GeSc2Se4 (Fd-3m) / GAM / elastic stiffness coefficient c44 9.61 GPa / Poisson's ratio from the Hill-averaged bulk and shear moduli 0.393 / aggregate compressional wave velocity VP 3.781 km s⁻¹ / polycrystalline shear wave velocity 1.591 km s⁻¹ / Debye temperature (elastic) 177.9 K
AgZnTaO4 (I-4) / CHGNet 0.3.0 (machine-learned potential) / elastic stiffness coefficient c44 6.03 GPa / Poisson's ratio from the Hill-averaged bulk and shear moduli 0.436 / aggregate compressional wave velocity VP 2.908 km s⁻¹ / polycrystalline shear wave velocity 0.982 km s⁻¹ / Debye temperature (elastic) 128.9 K
RbIF (I4/mmm) / WC / elastic stiffness coefficient c44 1.74 GPa
Co9GaSc2 (P4/mmm) / r²SCAN / elastic stiffness coefficient c44 93.61 GPa / largest local magnetic moment (spin contribution) 1.587 μB
CrHfPd6 (P4/mmm) / MACE-MPA-0 (machine-learned potential) / elastic stiffness coefficient c44 96.06 GPa / Poisson's ratio from the Hill-averaged bulk and shear moduli 0.293 / aggregate compressional wave velocity VP 4.807 km s⁻¹ / polycrystalline shear wave velocity 2.600 km s⁻¹ / Debye temperature (elastic) 344.3 K
Co6HfSn (P4/mmm) / PET-OMat-S (machine-learned potential) / elastic stiffness coefficient c44 95.72 GPa / Poisson's ratio from the Hill-averaged bulk and shear moduli 0.338
CuS2Sc (R-3m) / r²SCAN / elastic stiffness coefficient c44 0.71 GPa
Nb2VW (P4/mmm) / MACE-MPA-0 (machine-learned potential) / elastic stiffness coefficient c44 15.92 GPa / Poisson's ratio from the Hill-averaged bulk and shear moduli 0.405 / aggregate compressional wave velocity VP 4.846 km s⁻¹ / polycrystalline shear wave velocity 1.936 km s⁻¹ / Debye temperature (elastic) 256.4 K
CoHg3Ti4 (P4/mmm), on the lattice of Ti4CoZn3 / PET-OMat-S (machine-learned potential) / elastic stiffness coefficient c44 2.24 GPa / Poisson's ratio from the Hill-averaged bulk and shear moduli 0.467
AsGa2In2N3 (R3m) / PET-OMAD-S (machine-learned potential) / elastic stiffness coefficient c44 38.46 GPa / Poisson's ratio from the Hill-averaged bulk and shear moduli 0.342 / estimated Vickers hardness (empirical correlation) 5.958 GPa / aggregate compressional wave velocity VP 5.103 km s⁻¹ / polycrystalline shear wave velocity 2.501 km s⁻¹ / Debye temperature (elastic) 331.9 K
BiClNdO4Sb (I4/mmm) / MACE-MPA-0 (machine-learned potential) / elastic stiffness coefficient c44 2.46 GPa / Poisson's ratio from the Hill-averaged bulk and shear moduli 0.379
ordered IrRhZnAl0.75Ga0.25 (P-42m) / PET-OMAD-S (machine-learned potential) / elastic stiffness coefficient c44 116.8 GPa / Poisson's ratio from the Hill-averaged bulk and shear moduli 0.296 / aggregate compressional wave velocity VP 5.206 km s⁻¹ / polycrystalline shear wave velocity 2.801 km s⁻¹ / Debye temperature (elastic) 393.5 K
Na2NbVS4 (P-6m2) / SevenNet-l3i5 (machine-learned potential) / elastic stiffness coefficient c44 23.19 GPa / Poisson's ratio from the Hill-averaged bulk and shear moduli 0.269 / aggregate compressional wave velocity VP 5.248 km s⁻¹ / polycrystalline shear wave velocity 2.950 km s⁻¹ / Debye temperature (elastic) 376.6 K
BaB2GeO6 (R-3) / SevenNet-l3i5 (machine-learned potential) / elastic stiffness coefficient c44 32.07 GPa / Poisson's ratio from the Hill-averaged bulk and shear moduli 0.308 / aggregate compressional wave velocity VP 6.266 km s⁻¹ / polycrystalline shear wave velocity 3.299 km s⁻¹ / Debye temperature (elastic) 477.9 K
Al4Nb2Sc (I4/mmm) / PET-OMat-S (machine-learned potential) / elastic stiffness coefficient c44 71.35 GPa / Poisson's ratio from the Hill-averaged bulk and shear moduli 0.229 / aggregate compressional wave velocity VP 6.730 km s⁻¹ / polycrystalline shear wave velocity 3.991 km s⁻¹ / Debye temperature (elastic) 501.1 K
L12 GeNi3 (Pm-3m) / HISS / elastic stiffness coefficient c44 120.8 GPa / Poisson's ratio from the Hill-averaged bulk and shear moduli 0.315 / aggregate compressional wave velocity VP 6.032 km s⁻¹ / polycrystalline shear wave velocity 3.135 km s⁻¹ / Debye temperature (elastic) 472.6 K [experiment: C44 103 GPa (L12)]